HSE run on CsMgF3 [Pm-3m] finished: calculated Eg = 9.09 eV
r²SCAN run on YAcS2 [R-3m, No. 166] finished: net spin moment = 0.00 μ_B/atom
r²SCAN run on GeSi10N12 (211) [I-43m, No. 217] (remark: may be polar) finished: surface energy per unit area = 2.66 J/m2
r²SCAN run on O3-NaScO2 [R-3m, No. 166] finished: net spin moment = 0.00 μ_B/atom
r²SCAN run on Y2Pt [Pnma, No. 62] finished: theoretical density = 8.19 g/cm³, energy relative to the most stable decomposition products = -16 meV atom⁻¹, cohesive energy (E_coh) = 5.64 eV/atom, DOS at EF = 0.94 per eV per atom
VASP (HSE06 single points, Freysoldt) run on threefold vacancy beside Sn and Y in ZrO2 at Δμ(O) = −3 eV finished: trap depth Et for the first electron = 1.67 eV, relaxation energy for the first trapped electron = 1.70 eV, optical ionisation energy of the first captured electron = 3.37 eV, binding energy E_bind = 1.16 eV
r²SCAN run on CaPtZn [Pnma], (101) surface finished: electron work function = 2.86 eV
Our DFT code (LDA, charged gate) run on Br/Ge2Si4/CH3 at an electron density of 1.2×10¹³ cm⁻² finished: bandgap Stark shift = 185 meV, capacitance-equivalent oxide thickness = 1.58 nm